DFT (PBEsol) run on CoPt2Pd (P4/mmm) finished: incompressibility = 249 GPa
r2SCAN+rVV10 run on SnPt₃S₈ (C2/m, No. 12), +2.4% equibiaxial strain in (100) finished: volume per atom = 20.0 Å3/atom
PBEsol+DMFT run on YRu₃AlBi (P6̄m2, No. 187) finished: long-time d-shell moment in the paramagnet (maximum over sites) = 0.274 Bohr magnetons, highest instantaneous on-site magnetic moment of the d electrons = 1.508 Bohr magnetons, QP mass enhancement = 1.358
DFT (PBEsol) run on FrCsAu₆Se₄ (C2/m, No. 12), +0.8% equibiaxial strain in (010) finished: calculated band-gap energy = 1.56 eV